DFT results

With rev-vdW-DF2, we obtain for CH3C(CH2)NH adsorbed on the Cu(111) surface a nearest-neighbour C_ads–Cu_surf distance of 2.08 Å, a nearest-neighbour N_ads–Cu_surf distance of 1.99 Å, a maximum C–C bond distance in the adsorbate of 1.50 Å and a d_C–N of the adsorbed species of 1.33 Å.

With r2SCAN, we obtain for an In atom (neighbours O at 2.10, 2.11, 2.12, 2.20, 2.30 and 2.39 Å; nearest metal In at 3.15 Å; 5.21 Å from the defect) at an O vacancy (charge +1; the missing O was bonded to 3 In; nearest metals In at 1.7 Å, In at 2.1 Å, In at 2.7 Å, In at 3.0 Å and In at 3.5 Å) in a-In–Ga–Zn–O with cation ratio In:Ga:Zn = 10:1:1 (remark: a learned potential made the glass; the structure isn't a minimum in HSE06; this form is never the stable one in HSE06) an atomic s spin population ρ_s in the PAW sphere of 0.002 electrons, a p spin population ρ_p inside the atom's PAW sphere of 0.002 electrons and a d spin density integrated over the atom's PAW sphere of 0.001 electrons.

Calculations on Ni_3/α-cristobalite SiO2(101), F coverage 4.9 per nm² (lowest total energy among the structures sampled, no cluster-surface reaction) with PBEsol (remark: the same calculation in r2SCAN+rVV10 missed its lab check; an atom lies within the surface; rests on an intact structure that is metastable against reacting with the surface) yield a formation energy per metal atom (reference: bulk metal) of 2.89 eV and a mean adsorption energy per atom relative to free atoms (positive = exothermic) of 2.57 eV.

Calculations on the reaction Al(EtCp)Cl* → Al(EtCp)* + Cl* on Al/Co-terminated CoAl(110) with r2SCAN+rVV10//rev-vdW-DF2 (remark: this method puts whole depositions too far uphill; the slab's lower magnetic state isn't used) yield a reaction energy for separately adsorbed reactants and products of 0.31 eV.

With r2SCAN-D4//ωB97X-D3(BJ), we obtain for the gas-phase reaction Si(CH3)2(N(CH3)2)2 + cyclo[CH2SiH2CH2SiH2] → Si(CH3)2(N(CH3)2)(CH2SiH2CH2SiH2N(CH3)2) (second reactant: a molecular model of a carbosilane ring of two Si; surface modeled: a low-k organosilicate) (remark: not checked against measurements) a heat of reaction ΔH at 298 K of -82.7 kJ mol⁻¹.

Calculations on the reaction Sb (adatom) + P (top layer) → Sb (top layer) + P (adatom) (an adatom's exchange into the top layer) on unpassivated clean InP(110) surface (periodic surface cell, 1.47 nm²) with HSE06-D3(BJ)//r2SCAN+rVV10 (remark: not checked against measurements) yield a reaction energy of 0.74 eV.

Calculations on an arsenic interstitial in beta-carborundum (q = +1, 2S = 2, no scattering by free electrons or holes) with r2SCAN + T-matrix and Boltzmann transport (remark: this method missed its lab check on dopants that give free carriers; the defect's scattering is probably a little low; leaves out scattering by the defect's spin or reorientation; may not be converged in the phonon mesh) yield a n_defect for a 10% reduction in κ_L at 300 K of 1.3e+18 cm⁻³ and a n_defect for a 50% reduction in κ_L at 300 K of 2.9e+19 cm⁻³.

With r2SCAN+rVV10, we obtain for the reaction P-O + NH3 → P-NH2 + H-O of one molecule with one P-O bond in borophosphosilicate glass with a 3:2:14 molar ratio of boron to phosphorus to silicon (model composition Si28B6P4O75) (at a representative 1.58 Å P–O bond, with the attacked P coordinated by 4 O, and the leaving O by 1 B and 1 P at 140° to that bond) (remark: not checked against measurements; the glass is a bond-switching model; other bonds change too) an energy of the pre-reaction complex relative to the gas-phase molecule and the bare glass of -0.79 eV.

With r2SCAN with semicore states, we obtain for an O atom (bonded to 2 Ga and 2 Zn at 1.93 to 2.16 Å) in a-InGaZnO4 model prepared by cooling at 3 K/ps (non-defective cell, melt-quench realization 2) (remark: such values missed their lab check; a learned potential made the glass) a ¹⁷O C_Q of 3.38 MHz.

Calculations on Y impurity replacing Hf at the 180° DW on (010) in the polar o-phase (Pca2_1) of Hf0.5Zr0.5O2 (for a defect in the -1 charge state at (0, 0, 0) of the nonpolar parent cell, one per 53 Å² of wall, cation layers alternating along c, tetragonal distortion inverted, polar layers in registry, Pbca-like wall advancing as O moves through the cation plane) with r2SCAN+rVV10 (remark: not checked against measurements; uncorrected for its images' field, which can attract the wall) yield a barrier to the wall stepping through the defect in the more favourable direction of 0.825 eV, an activation energy for the domain wall to step through the defect (harder direction) of 0.867 eV, an overall activation energy for the domain wall to cross the defect, easier direction of 0.825 eV and an overall energy barrier for the domain wall to pass the defect, harder direction of 0.867 eV.

Calculations on RhCl(PF3)2* + AlI2* -> Rh(PF3)2* + AlClI2* on Al/Rh-terminated RhAl (110) with r2SCAN+rVV10//rev-vdW-DF2 (remark: this method puts whole depositions too far uphill; a pose with a barely broken bond is lower) yield a reaction energy for separately adsorbed reactants and products of -0.87 eV.

With transition-state theory on r2SCAN+rVV10, we obtain for the reaction AsH2* + H* → AsH* + H2(g) (elimination from an adsorbed fragment; the group's H leaves with the other site's H) at a threefold atom at the trench's edge and the dimer atom that it bears (Ga-AsH2 and As-H) on β2(2×4) GaAs (001) slab with an otherwise bare surface (periodic surface cell, 2.55 nm²) (remark: not checked against measurements) a base-10 logarithm of the barrier-crossing rate constant in s⁻¹ at 400 °C of 0.4, a base-10 logarithm of the barrier-crossing rate constant in s⁻¹ at 550 °C of 2.9 and a base-10 logarithm of the barrier-crossing rate constant in s⁻¹ at 700 °C of 4.6.

With CCSD(T)//ωB97X-D3(BJ), we obtain for the gas-phase dissociation ScH(NHMe)2 → ScH(NHMe) + NHMe (remark: not checked against measurements) a bond dissociation energy D_0 of 4.25 eV.

With harmonic transition-state theory on optB88-vdW//rev-vdW-DF2, we obtain for the reaction C2* → 2 C* on Si-terminated IrSi(011) (axes b < a < c) (remark: the same calculation in rev-vdW-DF2 missed its lab check on barriers; a lower path, on which other bonds change too, may exist) a lg(k_fwd/s⁻¹) at 200 °C of -12.8, a lg(k_fwd/s⁻¹) at 300 °C of -8.3, a lg(k_fwd/s⁻¹) at 400 °C of -5.1 and a 300 °C reverse rate constant per site at unit coverages, log10(k/s⁻¹) of 6.1.

Calculations on free-standing 2H-WSe2 monolayer with an Mo interstitial inside the layer with HSE06 (remark: the same atoms are lower as another defect; such sites, shapes and spins missed their lab check) yield a net spin polarization N_↑ − N_↓ in the 0 charge state of 0.0 μB, a distance from Mo to the nearest Se atom, charge state q = 0 of 2.49 Å, a Mo Bader charge, charge state 0 of 0.81 e, a net spin polarization N_↑ − N_↓ in the -1 charge state of 1 μB, a distance from Mo to the nearest Se atom, charge state q = -1 of 2.49 Å and a Mo Bader charge, charge state -1 of 0.80 e.

Calculations on the band of the scissor of CH2 bonded to C and N (mixed with the antisymmetric deformation of CH3 bonded to C; antisymmetric deformation of CH3 bonded to N; 3 modes per cell) at the reacting site after the step N-H* + Hf(NEtMe)4 → N-Hf(NEtMe)3* + HNEtMe on AlN(10-10), with one NH2 on each top Al and one H on each top N (0.9 nm² cell) with rev-vdW-DF2 (remark: the product may have lower forms) yield an intensity-weighted band center in the harmonic approximation of 1434 cm^-1.

With ωB97M-V/SMD//B3LYP-D4 with 12 explicit outer waters plus a DLPNO-CCSD(T) correction found without them, we obtain for the aqueous complexation of [Cd(H2O)7]²⁺ by C3H4N2 yielding [Cd(C3H4N2)(H2O)5]²⁺ + 2 H2O (ligand, in any protonation state: imidazole) (remark: the same calculation in ωB97M-V/SMD missed its lab check; the method's mean absolute error on like measurements is 2.3 log units) a log stability constant (log₁₀ K) at 25 °C of 5.5.

Calculations on the Al_Ni antisite 1.4 Å below the Al-terminated NiAl(100) surface with RPBE on rescaled rev-vdW-DF2 geometries (remark: the same calculation in rev-vdW-DF2 missed its lab check on pure metals) yield a segregation energy E_seg with respect to the same type of site at a depth of 4.3 Å (negative if this site is favoured) of -0.11 eV.

With rev-vdW-DF2//r2SCAN+rVV10, we obtain for the removal of one surface atom as SiCl2(g) on initially bare Si(100), with buckled dimers (p(2×2)), after adsorbing 13.5 Cl per nm² (1.18 nm² cell) (remark: not checked against measurements; a rebuilt layer, which a real surface needn't reach; an upper bound) a minimum removal energy over the sites sampled, any ligands coming from the surface of 1.52 eV.

With TASK on r2SCAN geometries, we obtain for GaN (space group P63mc) with 2.08% O occupancy of the N sites (9.2×10²⁰ O atoms per cm³) (periodic neutral impurities, r2SCAN lattice of the undoped host, spin-orbit coupling neglected) (remark: not checked against measurements) a VBM shift upon doping, with host-core alignment of -0.049 eV, a band-unfolding weight of the VBM state of 97 %, an O character of the VBM of 0.4 %, an E_C(doped) − E_C(undoped) with the host cores aligned of -0.151 eV, a CBM spectral weight of 98 % and a proportion of the CBM wavefunction residing on O of 1.6 %.

Calculations on the gas-phase dissociative ionization e⁻ + AlMe3(thf) → AlMe3⁺ + THF + 2 e⁻ (thf: tetrahydrofuran) with ωB97M-V//ωB97X-D3(BJ) (remark: not checked against measurements) yield a thermodynamic threshold (T = 0 K) of 9.87 eV.

Calculations on the gas-phase dissociative ionization e⁻ + TiCl3 → TiCl2 + Cl⁺ + 2 e⁻ with PBE0-D3(BJ)//ωB97X-D3(BJ) (remark: not checked against measurements) yield a thermodynamic threshold (T = 0 K) of 17.44 eV.

Calculations on an O vacancy near the interface of HfO2/SiO2 on Si(001) (2.7 Å into the amorphous HfO2 from interface 2, the first interface of SiO2 with HfO2, at a site bonded to 3 Hf, Fermi level at the VBM of Si, against O2 molecules) with r2SCAN (remark: one site in one model; not checked against measurements) yield a defect formation energy in charge state +1 of 6.33 eV and a defect formation energy in charge state 0 of 6.88 eV.

With r2SCAN+rVV10 with HSE06 band edges, we obtain for a substitutional zinc impurity at the tungsten site in tungstenite (tungsten disulphide) (No. 194) (remark: a lower state may be missing) an E(−/0) - E_VBM of 0.35 eV, an E_CBM - E(−/0) of 1.23 eV, an E(2−/−) - E_VBM of 1.08 eV and an E_CBM - E(2−/−) of 0.50 eV.

Calculations on randomly distributed Al vacancies in Al1 Mo3 (No. 223) (12% of Al sites, equivalent to 3.1 per 100 total lattice sites) with r2SCAN on PBEsol geometries yield an estimated relative weight of Al states in the Fermi-level PDOS of 0.0 % and an estimated relative weight of Mo states in the Fermi-level PDOS of 100 %.

Calculations on the dissociation of adsorbed BH3 into adsorbed BH2 and H on Mo(110) with harmonic transition-state theory on r2SCAN+rVV10//rev-vdW-DF2 (remark: the same calculation in rev-vdW-DF2 missed its lab check on barriers) yield a lg(k_fwd/s⁻¹) at 200 °C of 10.5, a lg(k_fwd/s⁻¹) at 300 °C of 11.1, a lg(k_fwd/s⁻¹) at 400 °C of 11.5, a 300 °C reverse rate constant per site at unit coverages, log10(k/s⁻¹) of 7.4 and a log10 of the reaction probability per gas-surface collision at 300 °C of 0.0.

With PBE0-D3(BJ)/SMD//B3LYP-D4, we obtain for the wet-etch reaction in which aqueous F⁻ breaks the Si-Si bond of silicon modeled as a Si(SiH3)2(OH)-SiH3 cluster (extra explicit waters: 4, etchant: 1 M, mechanism: associative) (remark: this method missed its lab check) a ΔG_RC relative to isolated reactants (T = 25 °C) of 14.1 kJ mol⁻¹, a Gibbs free energy change at 25 °C from the separated reactants to transition state 1 (Si-F bond-forming step) of 53.4 kJ mol⁻¹, a G_rel of the intermediate (adduct, 25 °C, separated reactants as reference) of 33.9 kJ mol⁻¹, a Gibbs free energy of TS2 (Si–Si cleavage and H transfer) relative to the separated reactants at 25 °C of 73.9 kJ mol⁻¹ and a product-complex free energy at 25 °C, referenced to the free reactants of -41.7 kJ mol⁻¹.

With PBE0-D3(BJ)//ωB97X-D3(BJ), we obtain for the gas-phase ligand exchange Ru(C2H5)Cp(CO)2 + AlCl3 → RuCpCl(CO)2 + Al(C2H5)Cl2 (remark: not checked against measurements; the saddle lies below the separated products) an activation enthalpy ΔH‡ at 298 K for the singlet pathway from isolated reactants of 32.4 kJ mol⁻¹.

Calculations on one In atom on free-standing monolayer 1H-WSe2 with two neighbouring empty Se columns with rev-vdW-DF2 on r2SCAN+rVV10 geometries (remark: not checked against measurements; the highest hop lies on one face, not in the crossing; leaving the opening costs more) yield a trans-sheet penetration energy barrier measured from the as-landed position of 1.23 eV.

Calculations on Rh (Fm-3m) with PBEsol + Boltzmann transport yield an EMFP at 295 K (ρλ product / phonon-limited resistivity) of 7.85 nm and a current-weighted average mean free path of electrons at 295 K of 8.53 nm.

With PBE0-D3(BJ)//ωB97X-D3(BJ), we obtain for OsBr2⁻ formation by electron attachment to gas-phase OsBr3 with loss of a neutral bromine atom (remark: not checked against measurements) a thermodynamic threshold (T = 0 K) of -0.03 eV.

Calculations on the sublimation Ga2(NEt2)2(tBu)2Cl2(s) → Ga2(NEt2)2(tBu)2Cl2(g) (molecular solid, space group: P-1, formula units per primitive cell: 1) with rev-vdW-DF2 (remark: this method missed its lab check on differences between like compounds; this functional's sublimation energies depend on the pseudopotentials) yield an electronic sublimation energy (no vibrational corrections) of 138.6 kJ mol⁻¹, an enthalpy change on sublimation at 298 K of 135.7 kJ mol⁻¹, a cohesive energy of the crystal relative to unrelaxed molecules of 140.1 kJ mol⁻¹ and a molecular relaxation energy (gas-phase minimum minus isolated molecule at its crystal geometry) of -1.5 kJ mol⁻¹.